Relaxed structures from a DFT study of these cases:
- a (110) superlattice of rock-salt MgO and BeO; 3 and 1 cation planes in turn, stress-free
- wurtzite BeO; stress-free

They can include metastable forms, forms that only their symmetry keeps from distorting, and reference structures, such as a clean host or a free molecule. Many lattices were held, and may come from another functional. Learned potentials proposed many of the starting structures, and made any amorphous part.

A crystal, started in the rock salt structure (BeMg3O4), relaxed in PBEsol with the lattice free:
{"group": "Pm", "cell": {"a": 2.963, "b": 5.771, "c": 4.266, "beta": 92.14}, "sites": [["Be", "1a", 0.2749, 0, 0.5776], ["Mg", "1b", 0.5495, 0.5, 0.4978], ["Mg", "2c", 0.0083, 0.2472, 0.0061], ["O", "1a", 0.4912, 0, 0.9293], ["O", "1b", 0.5287, 0.5, 0.9964], ["O", "2c", 0.0613, 0.2437, 0.4872]]}
